First-principles data

formula	case	functional	remark	result
anatase TiO2	manganese atom occupying a titanium lattice site (MnTi), spin state with total moment 3 μB for defect charge 0 and 4 μB for defect charge -1	HISS	such values missed their lab check	ΔE_rel at q = 0, initial geometry q = -1 1.24 eV; Huang–Rhys factor in charge state 0, starting from the geometry of charge state -1 20; effective vibrational energy ħΩ of the charge 0 state along the 0/-1 configuration coordinate 56 meV; ΔE_rel at q = -1, initial geometry q = 0 1.29 eV; Huang–Rhys factor in charge state -1, starting from the geometry of charge state 0 22; effective vibrational energy ħΩ of the charge -1 state along the 0/-1 configuration coordinate 54 meV
baddeleyite-type HfO2	complex formed by a tin atom occupying a hafnium lattice site and a nitrogen atom occupying an oxygen lattice site (SnHf–NO), charge +2, spin 1/2, on the O site with 3 Hf at a mean 2.08 Å, about C1 symmetry, nucleus: N with 1 O at 1.39 Å and 2 Hf at 2.14 to 2.24 Å, part of the defect and with the most spin	r2SCAN on HSE06 geometries	-	¹⁴N NQCC -7.14 MHz; N↑ − N↓ in the atom's Voronoi cell 0.767 electrons
isolated B atom on free-standing pristine single-layer 1H-WS2	activated complex for permeation	rev-vdW-DF2 on r2SCAN+rVV10 geometries	bonds of the sheet break open	total spin magnetic moment 1 μB
trigonal LiNbO3	gold atom occupying a lithium lattice site (AuLi)	DD-RSH-CAM	a further charge may be stable	q_max (stable charge states) 4 e; lowest stable charge state 0.00 e
NO adsorbed on Ir(111) precovered with 1.9 (Cp) per nm²	1.61 nm² cell	rev-vdW-DF2	this method missed its lab check on clean surfaces; the layer has a lower arrangement that the search missed; the clean surface's cell may differ in width	coverage-induced change in adsorption energy from the clean surface (positive if weaker) -0.06 eV
HCO(ads) on Br-precovered Mo(321) with an Br areal density of 6.3 × 10^14 cm⁻²	lateral cell area: 1.11 nm²	optB88-vdW//rev-vdW-DF2	the same calculation in rev-vdW-DF2 missed its lab check on clean surfaces	formation energy taking CH4(g), H2O(g) and H2(g) as reference states 0.84 eV; coverage-induced change in adsorption energy from the clean surface (positive if weaker) 0.68 eV
In-Ga-O in the amorphous phase (In:Ga at. ratio 2:1)	O atom (bonded to 2 In and 1 Ga; to 2 In and 2 Ga without the defect; 3.25 Å from the defect) at interstitial H (charge +1; as a hydroxyl; nearest metals In at 2.6 Å, Ga at 2.6 Å, In at 2.7 Å, In at 2.8 Å and In at 3.5 Å)	r²SCAN	such values missed their lab check; a learned potential made the glass	¹⁷O C_Q 3.33 MHz; EFG tensor asymmetry 0.25
(110) surface of germanium with every outermost atom terminated by a single hydrogen atom	etch step (*Ge)(*GeH)2Ge(OH) + H2O(g) + NH3(g) → (*Ge)(*GeH)Ge(OH)2 + *GeH2 + NH3(g) (H2O breaking the Ge-Ge chain bond, with NH3 as the proton's relay), 1.36 nm² slab model	rev-vdW-DF2//r2SCAN+rVV10	not checked against measurements	co-adsorption energy of the two reactant molecules (negative if bound) -0.83 eV; overall reaction energy (isolated reactants to isolated products) 0.98 eV; energy of the adsorbed products relative to the separated reactants 0.79 eV; E_des of the gaseous product 0.19 eV
an extra O atom in amorphous Ru46W28N26	mean over cells, without zero-point energy	r²SCAN	not checked against measurements; the glass itself settled at a site, which makes this unsure; a most stable site has a host atom moved to another place, and a lower one may have been missed; leaves out a cell with no converged saddle; for H in metallic glasses such barriers are mostly above the measured ones; a learned potential made the glass	diffusion energy barrier 2.11 eV
Si(100)-(2×1), with one H on each dimer atom	band of the symmetric Ir-O stretch of O bonded to C and Ir (mixed with the C-C stretch of CH3 bonded to C; one mode per cell) at the reacting site after the step Si-H* + Ir(acac)3 → Si-Ir(acac)2* + Hacac, 1.2 nm² cell	r2SCAN+rVV10	the product may have lower forms	⟨d⟩ of the stretching bonds 2.006 Å; Cartesian force constant of the bonded pair projected onto the bond axis 11.3 eV/Å²; proportion of the band due to the named motion 36 %
α-cristobalite SiO2(101) with a single-silanol density of 4.9 nm⁻²	reaction In-O-H* + SiH3(NiPr2) → In-O-SiH3* + HNiPr2 (next cycle's ligand exchange; following O-H* + InMe3 → O-InMe2* + CH4 and then O-InMe2* + H2O → O-InMe(OH)* + CH4 and then O-InMe(OH)* + H2O → O-In(OH)2* + CH4; the grafted In is bonded to one O and one OH of the surface), lateral cell size 1.63 nm²	rev-vdW-DF2//r2SCAN+rVV10	r2SCAN+rVV10 missed its lab check on barriers; a barrierless path may exist; a lower path may exist; the starting surface has a lower form	E_a (from the adsorbed state) 0.04 eV; transition-state energy relative to the separated reactants -0.48 eV
amorphous In-Zn oxide (In:Zn = 1:3)	O atom (bonded to 1 In and 3 Zn; 2.82 Å from the defect) at an O vacancy (charge 0; the missing O was bonded to 2 In and 2 Zn; nearest metals In at 1.5 Å, In at 2.0 Å, Zn at 2.5 Å, Zn at 2.9 Å and Zn at 3.0 Å)	HSE06 on r2SCAN geometries	such values missed their lab check; a learned potential made the glass; includes a lasting rearrangement of the glass; the sign means little, as η is near 1	¹⁷O C_Q -3.05 MHz